DFT results

With r2SCAN, we obtain for Be_i in amorphous Ni50Zr50 (relaxed from the largest voids, mean over sites) (remark: not checked against measurements; a learned potential made the glass; other atoms move most in some hops) a solution energy at the transition state of the lowest-barrier hop (bulk Be reference) of 0.53 eV.
Calculations on Zn_i in amorphous W39Si23N38 (relaxed from the largest voids, mean over sites) with RPBE on r2SCAN geometries (remark: the same calculation in r2SCAN missed its lab check; a learned potential made the glass; an estimate, as the glass settled further at some sites; the glass settled further at some sites; single hops understate the barrier to diffusion) yield a solution energy at the transition state of the lowest-barrier hop (bulk Zn reference) of 1.70 eV.
Calculations on Zr_i in amorphous Pd80Si20 (relaxed from the largest voids, mean over sites) with RPBE on r2SCAN geometries (remark: not checked against measurements; a learned potential made the glass; other atoms move most in some hops) yield a solution energy at the transition state of the lowest-barrier hop (bulk Zr reference) of -0.58 eV.
With PBEsol on r2SCAN geometries, we obtain for Al_i in amorphous TiB2 (relaxed from the largest voids, mean over sites) (remark: the same calculation in r2SCAN missed its lab check; a learned potential made the glass; the glass settled further at some sites; an estimate, as the glass settled further at some sites; other atoms move most in some hops; single hops understate the barrier to diffusion) a solution energy at the transition state of the lowest-barrier hop (bulk Al reference) of 2.28 eV.
With r2SCAN, we obtain for Ag_i in amorphous Ru50Ti50 (relaxed from the largest voids, mean over sites) (remark: not checked against measurements; a learned potential made the glass; a lower path may be missing; the glass settled further at some sites; other atoms move most in some hops) a solution energy at the transition state of the lowest-barrier hop (bulk Ag reference) of 2.56 eV.
With PBEsol on r2SCAN geometries, we obtain for K_i in amorphous Ru80P20 (relaxed from the largest voids, mean over sites) (remark: not checked against measurements; a learned potential made the glass; a lower path may be missing) a solution energy at the transition state of the lowest-barrier hop (bulk K reference) of 6.12 eV.